Computed values

crystal & symmetry & functional & magnetic moment per atom [μB per atom] \\
\hline
Br$_{8}$CrNa$_{5}$ & Cmmm & r2SCAN+U+rVV10 & 0.21 \\